Calculated properties

DFT (PBEsol) run on Ba4Hf2ZrTiS12 in I4mm (remark: doubtful: the cell and its end members may not have kept one structure) finished: E_mix (ref. Ba2HfTiS6 and Ba2HfZrS6, both P4mm) = 4.314 meV per atom